DFT results

r2SCAN+rVV10 run on Ru₂SrBa₃O₉ (space group C2/c), (113̄)-oriented surface (remark: perhaps lowered by a distortion) finished: γ_surf = 1.22 J/m^2
DFT (r2SCAN) run on InCuCe (space group P6̄2m), (213̄1)-oriented surface finished: γ_surf = 1.12 J/m^2
DFT (r2SCAN) run on WMoC2 (space group P-6m2), (10-10) surface finished: γ_surf = 3.72 J/m^2
r2SCAN+D4 run on Sc₃C₂ (space group R3̄m), (0001)-oriented surface finished: γ_surf = 0.75 J/m^2
DFT (r2SCAN) run on WFeN₂ (space group P6₃/mmc), (101̄4)-oriented surface finished: γ_surf = 2.35 J/m^2
DFT (r2SCAN) run on AlZn₂Ti₂ (space group P4/m), (211)-oriented surface finished: γ_surf = 1.69 J/m^2
DFT (r2SCAN) run on Ti2Ni3Si (space group P63/mmc), (21-30) surface finished: γ_surf = 2.52 J/m^2
r2SCAN+rVV10 run on Sn₃NiAg₈Te₄S₈ (space group Cm), (010)-oriented surface finished: γ_surf = 0.43 J/m^2
DFT (r2SCAN) run on AlFe₂Tm (space group P6₃/mmc), (112̄4)-oriented surface finished: γ_surf = 1.75 J/m^2
DFT (r2SCAN) run on Zr₃Si₂ (space group P4/mbm), (201)-oriented surface finished: γ_surf = 1.96 J/m^2
DFT (r2SCAN) run on Pd5InAl2 (space group Cmmm), (130) surface finished: γ_surf = 1.38 J/m^2
r2SCAN+D4 run on As₂TeS₆ (space group C2/m), (310)-oriented surface (remark: perhaps lowered by a distortion) finished: γ_surf = 0.16 J/m^2
DFT (r2SCAN) run on InVRu₂ (space group P4/mmm), (001)-oriented surface finished: γ_surf = 1.92 J/m^2
DFT (PBEsol) run on ZnNi₃La₃ (space group Cmcm), (021)-oriented surface, no spin finished: γ_surf = 0.98 J/m^2
DFT (r2SCAN) run on IrY₃O (space group Cmcm), (001)-oriented surface finished: γ_surf = 1.02 J/m^2
r2SCAN+rVV10 run on SnBeCu₂Te₄ (space group I4̄), (100)-oriented surface finished: γ_surf = 0.64 J/m^2
DFT (r2SCAN) run on Nb₁₀Ba₉O₃₀ (space group P1̄), (12̄0)-oriented surface finished: γ_surf = 1.18 J/m^2
DFT (r2SCAN) run on Ga₃Zn₂Tb₂ (space group Cmcm), (010)-oriented surface finished: γ_surf = 1.42 J/m^2
DFT (r2SCAN) run on SnNi₇ (space group P6̄m2), (303̄1)-oriented surface finished: γ_surf = 1.79 J/m^2
r2SCAN+rVV10 run on ZnAl2S4 (space group I-4), (211) surface finished: γ_surf = 0.89 J/m^2
r2SCAN+rVV10 run on BiSnPt₂Ba (space group P2₁/m), (112̄)-oriented surface finished: γ_surf = 0.90 J/m^2
DFT (r2SCAN) run on MgBa₃Si₂O₈ (space group C2/c), (310)-oriented surface finished: γ_surf = 0.90 J/m^2
DFT (r2SCAN) run on ReSr₂N₃ (space group C2/c), (100)-oriented surface finished: γ_surf = 0.54 J/m^2
DFT (r2SCAN) run on Pt7Ge (space group Fm-3m), (211) surface finished: γ_surf = 1.64 J/m^2